Simulation summary

According to DFT (r2SCAN), a Zn atom (neighbours O at 1.95, 2.02, 2.04 and 2.24 Å; H at 1.82 Å; nearest metal In at 2.93 Å; 1.82 Å from the defect) at an O vacancy holding two H (charge 0; as two H on metals; the missing O was bonded to 2 In, 1 Ga and 1 Zn; nearest metals In at 2.1 Å, Zn at 2.2 Å, Ga at 2.3 Å, In at 2.6 Å and Zn at 3.0 Å) in amorphous InGaZnO4 (a-InGaZnO4) (remark: not checked against measurements; a learned potential made the glass; with the core hole its sign may differ) has an initial-state Zn 1s core-level binding energy shift relative to the Zn average in the defect-free film of -0.09 eV and an initial-state zinc 1s core-electron binding energy minus that of the same atom without the defect of -0.01 eV.